Computed values

When Cr substituting for W in WZn6 (Fm-3m) (1 in 4) is calculated with HISS, the spin polarization P close to the Fermi level is -50.51 % and the max. atomic spin moment m_s is 3.733 Bohr magnetons.

We ran HSE06 hybrid DFT on Pd4Te (P-421c) and found that its volume is 17.0 Å^3/atom.

We ran PBEsol+D3(BJ) on Ca2CdSb2(010) surface (Cmc21) (thickness t = 8.6 Å) and found that its ionisation energy is 3.28 eV.

We ran r²SCAN+SOC on HfTi2C(100) surface (Cmmm) (thickness t = 6.9 Å) and found that its surface formation energy is 1.97 J/m^2.